First-principles data

Compound; Symmetry; System; Functional; Result
Mo4S3Se3Te2; Pm; -; HSE06@PBE; calculated smallest direct gap 1.426 eV
TiWTe8; P422; +2.4% biaxial strain in the (001) plane, other dimensions held; DFT (PBEsol); mean in-plane stress (negative in compression) 2.179 GPa
ThBi2; P4/nmm; -; DFT (PBEsol); lowest zone-center optical phonon frequency (negative if imaginary) 40.31 cm-1
rocksalt GeC; -; -; CHGNet 0.3.0 (machine-learned potential); bulk modulus B0 286 GPa